1. oxygen vacancy in amorphous In–Ga–Zn–O (In:Ga:Zn = 1:1:4), 156-atom sample no. 4: HSE06 (relaxed in HSE06) + transition-state theory with r2SCAN prefactors (remark: a learned potential made the glass; not checked against measurements; corrected for the glass's own relaxation) log10 of the defect diffusion coefficient in cm²/s at 100 °C, with the Fermi level at the CBM and trapping at charge 0 -20.4, log10 of the defect diffusion coefficient in cm²/s at 200 °C, with the Fermi level at the CBM and trapping at charge 0 -16.4
2. H interstitial in 1:1:2 (In:Ga:Zn) amorphous In-Ga-Zn oxide, 162-atom sample no. 6: HSE06 (relaxed in HSE06) + transition-state theory with r2SCAN prefactors (remark: a learned potential made the glass; the activation energy is too high, to judge by measurements) lg(D / cm² s⁻¹) at 100 °C for q = +1 -16.7, lg(D / cm² s⁻¹) at 200 °C for q = +1 -13.6, lg(D / cm² s⁻¹) at 300 °C for q = +1 -11.5, lg(D / cm² s⁻¹) at 400 °C for q = +1 -10.1
3. H interstitial in amorphous Sn-Zn-O (Sn:Zn = 1:1), 155-atom sample no. 4: HSE06 (relaxed in HSE06) + transition-state theory with r2SCAN prefactors (remark: a learned potential made the glass; the activation energy is too high, to judge by measurements on In-Ga-Zn oxides) lg(D / cm² s⁻¹) at 100 °C for q = +1 -17.7, lg(D / cm² s⁻¹) at 200 °C for q = +1 -14.3, lg(D / cm² s⁻¹) at 300 °C for q = +1 -12.0, lg(D / cm² s⁻¹) at 400 °C for q = +1 -10.5
4. H interstitial in 1:1:1 (In:Ga:Mg) amorphous In-Ga-Mg oxide, mean over samples: DD-PBE0 + transition-state theory with r2SCAN prefactors (remark: a learned potential made the glass; the activation energy is too high, to judge by measurements on In-Ga-Zn oxides) log10 of the defect diffusion coefficient in cm²/s at 100 °C, with the Fermi level at the CBM and trapping at charge -1 -27.3, log10 of the defect diffusion coefficient in cm²/s at 200 °C, with the Fermi level at the CBM and trapping at charge -1 -21.6, log10 of the defect diffusion coefficient in cm²/s at 300 °C, with the Fermi level at the CBM and trapping at charge -1 -17.9, log10 of the defect diffusion coefficient in cm²/s at 400 °C, with the Fermi level at the CBM and trapping at charge -1 -15.3
5. H interstitial in 3:1:2 (In:Hf:Zn) amorphous In-Hf-Zn oxide, 145-atom sample no. 5: DD-PBE0 + transition-state theory with r2SCAN prefactors (remark: a learned potential made the glass; the activation energy is too high, to judge by measurements on In-Ga-Zn oxides) lg(D / cm² s⁻¹) at 100 °C for q = +1 -18.5, lg(D / cm² s⁻¹) at 200 °C for q = +1 -15.0, lg(D / cm² s⁻¹) at 300 °C for q = +1 -12.7, lg(D / cm² s⁻¹) at 400 °C for q = +1 -11.1
6. H interstitial in 2:2:1 (In:Ga:Zn) amorphous In-Ga-Zn oxide, 168-atom sample no. 7: DD-PBE0 + transition-state theory with r2SCAN prefactors (remark: a learned potential made the glass; the activation energy is too high, to judge by measurements) lg(D / cm² s⁻¹) at 100 °C for q = +1 -15.7, lg(D / cm² s⁻¹) at 200 °C for q = +1 -12.8, lg(D / cm² s⁻¹) at 300 °C for q = +1 -10.8, lg(D / cm² s⁻¹) at 400 °C for q = +1 -9.5
7. H interstitial in amorphous In-Mg-O (In:Mg = 5:1), 145-atom sample no. 5: r2SCAN + transition-state theory (remark: a learned potential made the glass; the activation energy is too high, to judge by measurements on In-Ga-Zn oxides) lg(D / cm² s⁻¹) at 100 °C for q = +1 -14.5, lg(D / cm² s⁻¹) at 200 °C for q = +1 -11.8, lg(D / cm² s⁻¹) at 300 °C for q = +1 -10.0, lg(D / cm² s⁻¹) at 400 °C for q = +1 -8.9
8. a-InGaZnO4 with interstitial H, 168-atom sample no. 1: r2SCAN + transition-state theory (remark: a learned potential made the glass; the activation energy is too high, to judge by measurements) lg(D / cm² s⁻¹) at 100 °C for q = +1 -16.1
9. interstitial H in amorphous Ga-Zn oxide (Ga:Zn = 5:1), 174-atom sample no. 6: HSE06 + transition-state theory with r2SCAN prefactors (remark: a learned potential made the glass; the activation energy is too high, to judge by measurements) lg(D / cm² s⁻¹) at 100 °C for q = +1 -24.4, lg(D / cm² s⁻¹) at 200 °C for q = +1 -19.4, lg(D / cm² s⁻¹) at 300 °C for q = +1 -16.1
10. missing oxygen atom in amorphous In-Ga oxide with an In-to-Ga atomic ratio of 2:1, 180-atom sample no. 6: HISS + transition-state theory with r2SCAN prefactors (remark: a learned potential made the glass; not checked against measurements; corrected for the glass's own relaxation) lg(D / cm² s⁻¹) at 100 °C for q = +2 -25.3, lg(D / cm² s⁻¹) at 200 °C for q = +2 -20.1
11. H interstitial in amorphous Sn-Zn-O (Sn:Zn = 1:2), 154-atom sample no. 5: DD-PBE0 + transition-state theory with r2SCAN prefactors (remark: a learned potential made the glass; the activation energy is too high, to judge by measurements on In-Ga-Zn oxides) lg(D / cm² s⁻¹) at 100 °C for q = +1 -15.6, lg(D / cm² s⁻¹) at 200 °C for q = +1 -12.6, lg(D / cm² s⁻¹) at 300 °C for q = +1 -10.6, lg(D / cm² s⁻¹) at 400 °C for q = +1 -9.2
12. H interstitial in amorphous In-W-O (In:W = 5:1), 165-atom sample no. 4: DD-PBE0 + transition-state theory with r2SCAN prefactors (remark: a learned potential made the glass; the activation energy is too high, to judge by measurements on In-Ga-Zn oxides) log10 of the defect diffusion coefficient in cm²/s at 100 °C, with the Fermi level at the CBM and trapping at charge -1 -22.4, log10 of the defect diffusion coefficient in cm²/s at 200 °C, with the Fermi level at the CBM and trapping at charge -1 -17.8, log10 of the defect diffusion coefficient in cm²/s at 300 °C, with the Fermi level at the CBM and trapping at charge -1 -14.7, log10 of the defect diffusion coefficient in cm²/s at 400 °C, with the Fermi level at the CBM and trapping at charge -1 -12.6
13. interstitial H in amorphous Ga-Zn oxide (Ga:Zn = 1:5), 150-atom sample no. 2: HSE06 + transition-state theory with r2SCAN prefactors (remark: a learned potential made the glass; the activation energy is too high, to judge by measurements) lg(D / cm² s⁻¹) at 100 °C for q = +1 -22.2, lg(D / cm² s⁻¹) at 200 °C for q = +1 -17.7, lg(D / cm² s⁻¹) at 300 °C for q = +1 -14.7, lg(D / cm² s⁻¹) at 400 °C for q = +1 -12.6
14. oxygen vacancy in amorphous In–Ga–Zn–O (In:Ga:Zn = 3:2:1), 174-atom sample no. 1: HISS + transition-state theory with r2SCAN prefactors (remark: a learned potential made the glass; not checked against measurements) log10 of the defect diffusion coefficient in cm²/s at 100 °C, with the Fermi level at the CBM and trapping at charge 0 -24.1, log10 of the defect diffusion coefficient in cm²/s at 200 °C, with the Fermi level at the CBM and trapping at charge 0 -19.1, log10 of the defect diffusion coefficient in cm²/s at 300 °C, with the Fermi level at the CBM and trapping at charge 0 -15.9, log10 of the defect diffusion coefficient in cm²/s at 400 °C, with the Fermi level at the CBM and trapping at charge 0 -13.6
15. H interstitial in 3:1:2 (In:Sn:Zn) amorphous In-Sn-Zn oxide, mean over samples: HSE06 (relaxed in HSE06) + transition-state theory with r2SCAN prefactors (remark: a learned potential made the glass; the activation energy is too high, to judge by measurements on In-Ga-Zn oxides) log10 of the defect diffusion coefficient in cm²/s at 100 °C, with the Fermi level at the CBM and trapping at charge -1 -16.6, log10 of the defect diffusion coefficient in cm²/s at 200 °C, with the Fermi level at the CBM and trapping at charge -1 -13.5, log10 of the defect diffusion coefficient in cm²/s at 300 °C, with the Fermi level at the CBM and trapping at charge -1 -11.5, log10 of the defect diffusion coefficient in cm²/s at 400 °C, with the Fermi level at the CBM and trapping at charge -1 -10.1
16. an O vacancy in amorphous In-Ga oxide (In:Ga = 3:1), 180-atom sample no. 6: HISS + transition-state theory with r2SCAN prefactors (remark: a learned potential made the glass; not checked against measurements; corrected for the glass's own relaxation) log10 of the defect diffusion coefficient in cm²/s at 200 °C, with the Fermi level at the CBM and trapping at charge 0 -14.6